Simulation summary

A Ge dangling bond (backed by two Si and one Ge) (charge 0; spin moment 1 μB; 1.4 Å into the Si0.75Ge0.25 from the interface; nearest its centre are Ge at 0.0 Å, Si at 2.4 Å and Si at 2.4 Å) in a stack of SiO2 on relaxed Si0.75Ge0.25(001) was studied in PBEsol on HSE06 geometries (remark: atoms' shifts narrowly missed their lab check; one small model of the interface; the alloy is an ordered stand-in), where its Ge 2p ΔBE due to the defect (initial state, single atom, r = 0.0 Å from the defect centre) equals 0.09 eV, its initial-state Si 2p core-level shift (CLS) in binding energy due to the defect for a single atom at 2.4 Å from its centre (lower in value of 2 inequivalent sites there) equals 0.00 eV, its defect-induced initial-state Si 2p binding-energy shift for one atom 2.4 Å from the defect center (higher-valued of 2 site types at that distance) equals 0.08 eV, its Ge 2p ΔBE due to the defect (initial state, single atom, r = 2.4 Å from the defect centre) equals 0.04 eV, its O 1s ΔBE due to the defect (initial state, single atom, r = 3.0 Å from the defect centre) equals 0.01 eV and its O 1s ΔBE due to the defect (initial state, single atom, r = 3.1 Å from the defect centre) equals 0.02 eV.
Within PBEsol on HSE06 geometries, a Ge vacancy (charge -2; 4.9 Å into the Si0.5Ge0.5 from the interface; nearest its centre are Si at 1.2 Å, Si at 2.1 Å and Ge at 2.1 Å) in a stack of pseudomorphic Si0.5Ge0.5 on Si(001) (remark: atoms' shifts narrowly missed their lab check; one small model of the interface) is found to have a defect-induced initial-state Ge 2p binding-energy shift averaged over 2 atoms 3.7 Å from the defect center of -0.32 eV, a Ge 2p ΔBE due to the defect (initial state, single atom, r = 3.8 Å from the defect centre) of -0.34 eV, a defect-induced initial-state Si 2p binding-energy shift averaged over 2 atoms 3.8 Å from the defect center of -0.46 eV, a defect-induced initial-state Si 2p binding-energy shift averaged over 3 atoms 3.9 Å from the defect center of -0.49 eV, a Si 2p ΔBE due to the defect (initial state, single atom, r = 4.0 Å from the defect centre) of -0.53 eV and a Si 2p ΔBE due to the defect (initial state, single atom, r = 4.5 Å from the defect centre) of -0.36 eV.